formula & symmetry & system & functional & remark & result \\
\hline
rhombohedral Sm$_{2}$Rh$_{3}$Zn & R$\bar{3}$m, no. 166 & (12$\bar{3}$2) surface plane & DFT-r2SCAN & - & vacuum work function 3.4 eV \\
Y8C3O2 & C2/m & (110) surface & DFT (LDA) & - & surface formation energy 1.2 J/m2 \\
tetragonal Ag$_{16}$Ga$_{7}$SbB$_{8}$S$_{32}$ & I$\bar{4}$, no. 82 & - & r2SCANh & - & net magnetic moment μ 0.0 μB/atom \\
Cs2Sn2ICl5 & Amm2 & - & G0W0 with spin-orbit coupling & - & theoretical band-gap energy 2.2 eV \\
monoclinic Sc$_{6}$GeS$_{3}$ & C2/m, no. 12 & - & DFT-r2SCAN & - & net magnetic moment μ 0.0 μB/atom \\
AuCu3-type GdSn$_{3}$ & - & (111) surface plane & DFT-r2SCAN & on (111), O next to Gd, H to Gd and Sn & r2SCAN H$_{2}$O* dissociation barrier 1.01 eV; H$_{2}$O dissociation barrier starting from the gas-phase molecule at the r2SCAN level 0.22 eV; H$_{2}$O dissociated-state energy with the fragments next to each other (r2SCAN meta-GGA) -0.31 eV; r2SCAN saddle-point energy for H$_{2}$O dissociation 0.223 eV \\
orthorhombic NdTe$_{3}$ & Cmcm, no. 63 & - & DFT-r2SCAN & - & formation energy from the elements -1.1 eV/atom \\
hexagonal Ti$_{5}$Si$_{3}$C & P6$_{3}$/mcm, no. 193 & - & DFT-PBEsol & - & theoretical band-gap energy 0.0 eV \\